PBE run on H–Si–O–Si–F dimer structure finished: strain and steric energy = 0.02 eV per dimer, ionization potential (IP) = 5.61 eV
PBE run on +0.5%-strained H₂N–Si(O)–O–Si–F dimer structure finished: strain and steric energy = 0.27 eV per dimer, ionization potential (IP) = 4.83 eV